{"formula": "brunogeierite (Fe2GeO4)", "xc": "r²SCAN+U", "mean linear thermal expansion at 300 K in the full quasi-harmonic approximation by r2SCAN+U [10⁻⁶/K]": 6.7, "share of the positive part of the expansion at 300 K that modes with a negative Grüneisen parameter cancel, by r2SCAN+U [%]": 1}